We ran DFT-r2SCAN on cleavage through a sheet of In on Ga sites in the (10-10) plane of GaN (space group P63mc) (wurtzite structure, 1.51 In per nm² or 1 per 4 primitive cells of the plane, neutral cell, cut between atomic planes 1.84 Å apart, with Ga and N outermost on both sides, with In on the relaxed surface after cleaving) (remark: on a k-mesh that may miss the band edges) and found that its calculated band gap Eg of the slab (surface states included) is 1.67 eV.